First-principles data

r2SCAN+D3(BJ) run on TaNbP2O10 (Amm2) finished: calculated direct gap Eg,dir = 3.420 eV
DFT (LDA) run on CaAuCu (Imm2) finished: softest optical mode frequency at q = 0 (negative if unstable) = 62.74 cm-1
rev-vdW-DF2 run on Li2ZnSiSe2S2 (C2) finished: formation enthalpy = -0.98 eV/atom
rVV10 run on NbVS5 (P2_1/m) finished: volume per atom = 22.4 Å³ per atom